| Crystal | Case | Functional | Remark | Result |
|---|---|---|---|---|
| gaseous CuO2 | name: copper dioxide | ωB97M-V//ωB97X-D3(BJ) | not checked against measurements; a ground state's spin is unsure | adiabatic ionisation potential (AIP) for forming the rearranged cation 10.24 eV |
| gaseous [MgBr2]2 | name: magnesium dibromide dimer | ωB97M-V//ωB97X-D3(BJ) | not checked against measurements | IP_ad 9.63 eV; EA_vert 0.61 eV; adiabatic electron affinity (rearranged anion) 1.73 eV; vertical photodetachment energy of the anion in its rearranged form 2.62 eV |
| gaseous CoCl | name: cobalt monochloride | ωB97M-V//ωB97X-D3(BJ) | not checked against measurements | IP_ad 8.75 eV; EA_vert 1.27 eV; electron affinity E(optimized neutral) − E(optimized anion) 1.36 eV; negative-ion vertical detachment energy 1.58 eV |
| gaseous BCl2(NSi2H6) | name: dichloro(disilylamino)borane | r2SCAN-D4//ωB97X-D3(BJ) | not checked against measurements | IP_ad 9.42 eV |
| gaseous AlCl3(C2H4) | name: trichloro(ethylene)aluminium | r2SCAN-D4//ωB97X-D3(BJ) | not checked against measurements; DFT may falsely share the charge between the ion's pieces | ionization energy (adiabatic, cation in loosely held pieces) 9.85 eV |
| gaseous EtCOMe | name: 2-butanone | r2SCAN-D4//ωB97X-D3(BJ) | - | IP_ad 9.08 eV |
| gaseous (CH3)2SiOSi(CH3)2OCH3 | - | ωB97M-V//ωB97X-D3(BJ) | not checked against measurements | adiabatic ionisation potential (AIP) for forming the rearranged cation 4.64 eV |
| gaseous BCl2(NMe2) | name: dichloro(dimethylamino)borane | ωB97M-V//ωB97X-D3(BJ) | not checked against measurements | IP_ad 9.10 eV |
| gaseous SiFClBrI | name: bromochlorofluoroiodosilane | r2SCAN-D4//ωB97X-D3(BJ) | - | IP_ad 9.78 eV |
| gaseous GeCl2(SMe) | name: dichloro(methanethiolato)germanium | ωB97M-V//ωB97X-D3(BJ) | not checked against measurements | IP_ad 7.63 eV |
| gaseous NiBr | name: nickel monobromide | CCSD(T)//ωB97X-D3(BJ) | not checked against measurements; a ground state's spin is unsure | IP_ad 9.07 eV; electron affinity E(optimized neutral) − E(optimized anion) 1.34 eV |
| gaseous HfCl2(NSi2H6) | name: dichloro(disilylamido)hafnium | ωB97M-V//ωB97X-D3(BJ) | not checked against measurements | adiabatic ionisation potential (AIP) for forming the rearranged cation 6.27 eV |